First-principles data

Q: What does r²SCAN+rVV10 with HSE06 band edges give for monoclinic SrBi₂O₄ (100) on top of cubic ZnS (110)?
A: The Ev(SrBi₂O₄) - Ev(ZnS) is 0.143 eV and the Ec(SrBi₂O₄) - Ec(ZnS) is 0.272 eV.

Task: estimate the r²SCAN+rVV10 with HSE06 band edges result for F-43m CdTe(100) on Fm-3m CaO(100).
Answer: Ev(CdTe) - Ev(CaO) 1.49 eV and Ec(CdTe) - Ec(CaO) -2.54 eV

Q: What does r²SCAN+rVV10 with HSE06 band edges give for cubic CeO₂ (110) on top of trigonal Si₃N₄ (101̄0)?
A: The Ev(CeO₂) - Ev(Si₃N₄) is -1.81 eV and the Ec(CeO₂) - Ec(Si₃N₄) is -4.47 eV.

Task: estimate the r²SCAN+rVV10 with HSE06 band edges result for cubic SrS (100) on top of cubic Y₃Al₅O₁₂ (100).
Answer: Ev(SrS) - Ev(Y₃Al₅O₁₂) 2.24 eV and Ec(SrS) - Ec(Y₃Al₅O₁₂) -0.590 eV

Task: estimate the r²SCAN+rVV10 with HSE06 band edges result for I-42d CuAlTe2(001) on Pm-3m BaSnO3(100), fit 2.
Answer: Ev(CuAlTe₂) - Ev(BaSnO₃) 0.824 eV and Ec(CuAlTe₂) - Ec(BaSnO₃) 0.351 eV

Q: What does r²SCAN+rVV10 with HSE06 band edges give for tetragonal BaZrN₂ (001) on top of antiperovskite Na₃OCl (100)?
A: The Ev(BaZrN₂) - Ev(Na₃OCl) is 2.35 eV and the Ec(BaZrN₂) - Ec(Na₃OCl) is 0.674 eV.

Task: estimate the r²SCAN+rVV10 with HSE06 band edges result for cubic Li₂S (110) on top of cubic InSb (110).
Answer: Ev(Li₂S) - Ev(InSb) -1.94 eV and Ec(Li₂S) - Ec(InSb) 2.29 eV

Q: What does r²SCAN+rVV10 with HSE06 band edges give for orthorhombic SiSe₂ (110) on top of cubic KZnF₃ (100)?
A: The Ev(SiSe₂) - Ev(KZnF₃) is 1.63 eV and the Ec(SiSe₂) - Ec(KZnF₃) is -2.09 eV.

Task: estimate the r²SCAN+rVV10 with HSE06 band edges result for hexagonal LaSeF (101̄0) on top of cubic CuCl (110).
Answer: Ev(LaSeF) - Ev(CuCl) 0.0938 eV and Ec(LaSeF) - Ec(CuCl) 0.178 eV

Task: estimate the r²SCAN+rVV10 with HSE06 band edges result for tetragonal HgI₂ (001) on top of anti-Ruddlesden-Popper Ca₄P₂O (001), fit 2.
Answer: Ev(HgI₂) - Ev(Ca₄P₂O) -0.929 eV and Ec(HgI₂) - Ec(Ca₄P₂O) -1.20 eV

Q: What does r²SCAN+rVV10 with HSE06 band edges give for orthorhombic InI (001) on top of tetragonal CdAs₂ (100), fit 2?
A: The Ev(InI) - Ev(CdAs₂) is -0.101 eV and the Ec(InI) - Ec(CdAs₂) is 0.406 eV.

Task: estimate the r²SCAN+rVV10 with HSE06 band edges result for β-SiB₃ (100) on top of cubic PbSe (100).
Answer: Ev(SiB₃) - Ev(PbSe) -0.682 eV and Ec(SiB₃) - Ec(PbSe) 1.20 eV

Task: estimate the r²SCAN+rVV10 with HSE06 band edges result for orthorhombic SrH₂ (100) on top of cubic Si (110).
Answer: Ev(SrH₂) - Ev(Si) -2.00 eV and Ec(SrH₂) - Ec(Si) 1.10 eV

Task: estimate the r²SCAN+rVV10 with HSE06 band edges result for cubic Ge (100) on top of hexagonal K₃P (0001).
Answer: Ev(Ge) - Ev(K₃P) 0.744 eV and Ec(Ge) - Ec(K₃P) 0.542 eV

Task: estimate the r²SCAN+rVV10 with HSE06 band edges result for monoclinic AsS₂ (100) on top of orthorhombic Ca₂Sn (001).
Answer: Ev(AsS₂) - Ev(Ca₂Sn) -1.57 eV and Ec(AsS₂) - Ec(Ca₂Sn) 0.100 eV

Q: What does r²SCAN+rVV10 with HSE06 band edges give for C2/c Nb2O5(100) on R-3c IrF3(01-12)?
A: The Ev(Nb₂O₅) - Ev(IrF₃) is -2.16 eV and the Ec(Nb₂O₅) - Ec(IrF₃) is -1.28 eV.